Task: estimate the r2SCAN+rVV10 result for a mercury-on-antimony substitution (Hg_Sb) in GeSbScTe4 [R3m, rhombohedral] (1 in 4) (remark: doubtful).
Answer: doped-site bond distance d_avg, averaged over the 6 nearest neighbours 3.139 Å

Task: estimate the DFT-PBE result for zinc germanium nitride [R3m, rhombohedral].
Answer: lattice constant a 3.223 Å and lattice parameter c 15.97 Å

Task: estimate the PBE+D3(BJ) result for the neutral oxygen interstitial (O_i) in Mo3S8Ta [Pmm2, orthorhombic] (24-atom cell, from the pure elements).
Answer: defect formation energy 0.03 eV

Task: estimate the PET-OMAD-S (machine-learned potential) result for a (100) slab of HZO [P21, monoclinic] (5.0 Å film).
Answer: surface energy 1.66 J/m²

Task: estimate the DFT-PBE result for the neutral silicon vacancy (V_Si) (site 3 of 5) in GeSi3 [R3, rhombohedral] (24-atom cell, Si-rich).
Answer: defect formation energy 3.44 eV

Q: What does DFT-PBEsol give for a (110) slab of S4SnTi [Imma, orthorhombic] (5.0 Å film)?
A: The calculated band gap Eg is 0.72 eV.

Q: What does SevenNet-0 (machine-learned potential) give for Cl substituting for Br (site 3 of 3) in Cs2ZnBr4 [Pnma] (1 in 16)?
A: The ΔE_sub is -0.32 eV.

Q: What does PET-MAD-S 1.6 (machine-learned potential) give for AlSbZr2 [Pmn21, orthorhombic]?
A: The Hill shear modulus is 60.79 GPa and the Young's modulus E in the Hill approximation is 153.4 GPa.

Q: What does DFT-HSE06 give for Cd2HgS3 [I-4m2] (under +1% of biaxial strain in the (001) plane)?
A: The calculated widest band gap in the vicinity of the Fermi level is 1.494 eV and the calculated energy gap between occupied and unoccupied states is 1.494 eV.

Q: What does MACE-MPA-0 (machine-learned potential) give for the (100) surface of TaVN2 [Imm2] (7.2 Å film)?
A: The surface energy is 2.00 J/m².

Task: estimate the DFT-PBE result for a (100) slab of D022 vanadium trialuminide [I4/mmm, tetragonal] (5.7 Å film).
Answer: average nearest-neighbor distance 2.663 Å, film thickness (nucleus to nucleus) 3.907 Å and minimum atomic pair distance r_min 2.597 Å

Experiment gives ZrC (Fm-3m) a = 4.689 Å (NaCl type) and a density of 6.5 g/cm³.
Task: estimate the DFT-PBEsol result for cubic zirconium carbide.
Answer: lattice constant a 4.668 Å, theoretical density 6.742 g/cc, average nearest-neighbor distance 2.334 Å and minimum atomic pair distance r_min 2.334 Å

Task: estimate the DFT (LDA) result for Co2Fe3MnNi10 [P4mm, tetragonal] (middle pair).
Answer: density of states within about 0.4 eV of the Fermi energy 1.076 states/eV per atom, DOS spin polarization near EF -25.33 %, total spin magnetic moment of the cell 19.45 Bohr magnetons and maximum site-projected spin moment 2.734 Bohr magnetons

Q: What does DFT-HSE06 give for a (001) slab of AlN3Sc2 [Cmcm, orthorhombic] (8.7 Å film)?
A: The calculated band gap Eg is 1.80 eV.

Task: estimate the DFT-PBE result for B substituting for Ge (site 1 of 3) in Ge3Si3N8 [Cc] (1 in 6).
Answer: lattice constant a 7.947 Å, cell parameter along the b axis 13.81 Å, lattice parameter c 5.727 Å, doped-site bond distance d_avg, averaged over the 4 nearest neighbours 1.631 Å and change in cell volume per atom -4.185 %

Q: What does DFT-PBEsol give for a sulfur-on-carbon substitution (S_C) in diniobium carbide [P-3m1, trigonal] (16.7% S)?
A: The density of states within about 0.4 eV of the Fermi energy is 0.485 states/eV per atom.

Task: estimate the optB86b-vdW result for the (110) surface of Pt2Mo-type VNi2 [Immm] (10.2 Å film).
Answer: E_vac − EF 5.06 eV

Task: estimate the PBE+D4 result for a neutral Te vacancy in zinc-blende CdTe [F-43m] (32-atom cell, Te-rich) (remark: doubtful: it includes the strain energy of another functional's geometry).
Answer: defect formation energy 2.55 eV

Q: What does DFT-PBE give for a (110) slab of HfN3NbTi [I4mm, tetragonal] (6.6 Å film)?
A: The density of states within about 0.2 eV of the Fermi energy is 0.447 states/eV per atom.

Task: estimate the DFT-PBEsol result for a neutral N vacancy (site 8 of 8) in GeSi2N4 [Pm] (28-atom cell, from the pure elements) (remark: doubtful: it includes the strain energy of another functional's geometry).
Answer: defect formation energy 3.18 eV

Task: estimate the DFT-PBE result for Hf3Ge3N8 [R3].
Answer: calculated widest band gap in the vicinity of the Fermi level 1.304 eV and calculated energy gap between occupied and unoccupied states 1.304 eV

Q: What does HSE06@PBE give for Mg2GeSiN4 [Pc]?
A: The calculated widest band gap in the vicinity of the Fermi level is 4.851 eV and the calculated energy gap between occupied and unoccupied states is 4.851 eV.

When Al (Fm-3m) is measured, the work function is 4.28 eV (clean metal electrode).
Task: estimate the rSCAN result for a (0001) slab of dhcp aluminum [P63/mmc, hexagonal] (4.6 Å film).
Answer: E_vac − EF 4.24 eV

Task: estimate the DFT-PBE result for a (110) thin film of cobalt (about 8 Å thick).
Answer: magnetic moment 1.70 μ_B/atom

Task: estimate the revPBE result for a (010) slab of AlAs2Ga3P2 [Cm, monoclinic] (9.8 Å film) (remark: doubtful: it includes the strain energy of another functional's geometry).
Answer: surface energy 0.58 J/m²

Q: What does DFT-PBEsol give for a neutral Sb interstitial in NiSb2 [Pnnm] (24-atom cell, Ni-rich)?
A: The defect formation energy is 2.90 eV.

Task: estimate the MACE-MPA-0 (machine-learned potential) result for Al2C2Fe3Mo3 [P-4m2, tetragonal].
Answer: Hill shear modulus 91.00 GPa, Young's modulus E in the Hill approximation 240.8 GPa, stiffness matrix element C11 393.4 GPa, stiffness matrix element C12 145.5 GPa, stiffness matrix element C13 145.1 GPa and stiffness matrix element C33 382.5 GPa

Q: What does RPBE give for a (100) slab of Cd2SSe [Pmn21, orthorhombic] (6.4 Å film)?
A: The calculated band gap Eg is 1.70 eV.

Task: estimate the DFT-PBE result for the neutral hydrogen interstitial (H_i) in AsInMo6 [Pm-3, cubic] (32-atom cell).
Answer: largest displacement of a host atom 0.104 Å

Q: What does DFT-PBEsol give for N4Na4NbSc [P2/m, monoclinic]?
A: The E_form is -0.64 eV/atom.

Task: estimate the AM05 result for Au2KNaS2 [Amm2, orthorhombic].
Answer: calculated band gap Eg 1.95 eV

Task: estimate the DFT-PBEsol result for a (001) slab of tetragonal scheelite BVO (11.6 Å film).
Answer: electron affinity 5.09 eV